DFT results

OH-terminated SiO2(101) (α-cristobalite, single silanols, 4.9 OH nm⁻²), etch step (*O)3Si(CH3) + H2O(g) → (*O)2Si(CH3)(OH) + *OH (H2O breaking the Si-O back bond), 1.63 nm² surface cell | rev-vdW-DF2//r²SCAN+rVV10 (remark: not checked against measurements) | adsorption energy before reaction (negative if bound): -0.56 eV | reaction energy (from the separated reactants to the product): -0.05 eV | reaction energy (from the separated reactants to the product, at the best site found): -0.12 eV